Q: What does r²SCAN give for BPd₄Pt₂Y₂ (space group I4/mmm)?
A: The electronic DOS at the Fermi energy is 0.49 per eV per atom.

Task: estimate the r2SCAN+U+rVV10 result for Tutton salt (NH₄)₂Ni(SO₄)₂·6H₂O.
Answer: absolute value of the nuclear quadrupole coupling constant of nickel 4.57 MHz, highest pure quadrupole resonance frequency of nickel 2.34 MHz, V_zz(S) -1.23 ×10²¹ V/m², quadrupole asymmetry parameter for sulfur 0.26, absolute value of the nuclear quadrupole coupling constant of sulfur 2.07 MHz and highest pure quadrupole resonance frequency of sulfur 1.05 MHz

Q: What does r2SCAN+rVV10 give for LiTlSnS2 (space group C2/m)?
A: The average volume per atom is 24 A^3/atom.

Q: What does r2SCAN+U give for Ca₄Mn₃O₁₂Sb (space group P-1)?
A: The plasma frequency ω_p is 1.95 eV, the rms band velocity at the Fermi level is 4.26 ×10⁵ m/s, the product of electrical resistivity ρ and carrier mean free path λ is 57.9 ×10⁻¹⁶ Ω m², the min. plasma freq. is 1.80 eV, the Drude plasma energy (maximum over directions) is 2.14 eV and the resistivity scaling figure of merit ρλ for the best axis is 49.9 ×10⁻¹⁶ Ω m².

Task: estimate the r2SCAN+U shifted to the HSE06 gap result for Ag₂MgMn₂O₆ (space group R-3).
Answer: refractive index n (λ → ∞) 2.44, electronic dielectric constant 5.97, refractive index at 589 nm 2.66, birefringence in the long-wavelength limit 0.037, refractive-index anisotropy at 589 nm 0.048 and absorption threshold for vertical transitions at α = 1 μm⁻¹ 2.65 eV

Task: estimate the r2SCAN+rVV10 result for C₇H₁₁ClN₂OS (space group C2).
Answer: occupation n_2p per N atom 3.0, nitrogen 2p band centre (filled states only, valence band top at zero) -6.20 eV, occupation n_3p per S atom 3.8, sulfur 3p band centre (filled states only, valence band top at zero) -3.04 eV, occupation n_3p per Cl atom 5.7 and chlorine 3p band centre (filled states only, valence band top at zero) -0.79 eV

Q: What does r²SCAN give for Ga₃Mg₃Rh₂Ru (space group P-62m)?
A: The reflectivity at 450 nm is 56 %, the reflectivity at 550 nm is 54 %, the reflectivity at 633 nm is 56 % and the reflectivity at 650 nm is 56 %.

Q: What does HSE06 give for Na₂PuSe₄Sr (space group P2/m)?
A: The computed min. direct gap is 1.34 eV.

Q: What does r2SCAN+rVV10 give for ordered In₀.₅Al₀.₅S (space group C2/c)?
A: The electron effective mass along c is 0.083 mₑ, the effective mass of electrons normal to the (100) plane is 0.49 mₑ and the b-axis electron effective mass is 0.56 mₑ.

Q: What does r2SCAN+rVV10 give for ClCs₂Se₂ (space group C2/m)?
A: The mean atoms-in-molecules (AIM) basin volume for Cs is 39.0 Å^3, the mean atoms-in-molecules (AIM) basin volume for Se is 34.4 Å^3 and the mean atoms-in-molecules (AIM) basin volume for Cl is 39.6 Å^3.

Task: estimate the r²SCAN result for BaTi(PO4)2 (space group C2/m).
Answer: occupation n_5p per Ba atom 6.0, barium 5p band centre (filled states only, valence band top at zero) -10.16 eV, occupation n_3d per Ti atom 1.9, titanium 3d band centre (filled states only, valence band top at zero) -3.89 eV, occupation n_3p per P atom 1.0 and phosphorus 3p band centre (filled states only, valence band top at zero) -4.90 eV

Task: estimate the r2SCAN+rVV10 result for C₂₂H₁₇As (space group P2₁).
Answer: b-axis electron effective mass 1.0 mₑ